DFT results

Within r2SCAN+U, orthorhombic Ca2 Cr2 O5 [Ima2, no. 46] is found to have a total magnetic moment per atom of 0.0 Bohr magnetons per atom.
orthorhombic Ba2 Mn2 O5 [Pbam, no. 55] was studied in r2SCAN+U, where its total magnetic moment per atom equals 0.0 Bohr magnetons per atom.
Within r2SCAN+U, olivine-type CaMnSiO4 is found to have a total magnetic moment per atom of 0.0 Bohr magnetons per atom.
Within r²SCAN, tetragonal S1 Sc2 [P4/nmm, no. 129] is found to have a total magnetic moment per atom of 0.1 Bohr magnetons per atom.
Within r²SCAN, trigonal Ca1 O6 Pt1 Sb1 [P-31c, no. 163] is found to have a total magnetic moment per atom of 0.1 Bohr magnetons per atom.
Within r2SCAN+U, Li2CoSiO4 [Pna21] is found to have a total magnetic moment per atom of 0.0 Bohr magnetons per atom.
trigonal Fe1 Ge2 La6 S14 [P3, no. 143] was studied in r²SCAN, where its total magnetic moment per atom equals 0.2 Bohr magnetons per atom.
Ca2InOsO6 [P21/c] was studied in r²SCAN, where its total magnetic moment per atom equals 0.0 Bohr magnetons per atom.
monoclinic Ca1 Co1 N3 [C2/m, no. 12] was studied in r²SCAN, where its total magnetic moment per atom equals 0.0 Bohr magnetons per atom.
rhombohedral Ir1 La1 O6 Sr2 [R-3, no. 148] was studied in r²SCAN, where its total magnetic moment per atom equals 0.2 Bohr magnetons per atom.
rhombohedral F6 Pd1 Sn1 [R-3, no. 148] was studied in r²SCAN, where its total magnetic moment per atom equals 0.0 Bohr magnetons per atom.
orthorhombic B1 Nb1 Ni2 O6 [Pnma, no. 62] was studied in r2SCAN+U, where its total magnetic moment per atom equals 0.0 Bohr magnetons per atom.